Crystal, Space group, Case, Method, Result
PtCoSi4, P4/mmm, -, GGA-PBEsol, V/N 14.1 Å³ per atom
Ca2SrBaO2Se2, P3m1, -, MACE-MPA-0 (machine-learned potential), G_Hill 18.29 GPa; Young's modulus E in the Hill approximation 48.04 GPa; stiffness matrix element C11 65.31 GPa; stiffness matrix element C12 30.97 GPa; stiffness matrix element C13 32.70 GPa; stiffness matrix element C33 61.77 GPa
Sn3S2Te, P-3m1, -, r²SCAN, computed band gap 0.00 eV
Cd3HgSb4As4, R3m, -, AM05, V/N 24.6 Å³ per atom
InWO4, Cmmm, -, PET-MAD-S 1.6 (machine-learned potential), G_Hill 86.71 GPa; Young's modulus E in the Hill approximation 231.1 GPa; ν (Hill average) 0.333; longitudinal sound speed in the polycrystalline material 6.408 km/s; shear sound speed (polycrystalline) 3.208 km/s; θD from elastic constants 469.1 K
NbS2, R-3m, under 0.5 GPa pressure, LDA, mean density of states in a window of roughly ±0.2 eV centred on EF 0.625 states/eV per atom; avg. Fermi velocity vF 4.272 10⁵ m/s
Al4PAs3, C2/m, -, BEEF-vdW, mean density of states in a window of roughly ±0.4 eV centred on EF 0.358 states/eV per atom
Al2SSe2, Imm2, -, mBJ, direction-averaged hole mass mh (harmonic mean) 1.496 m0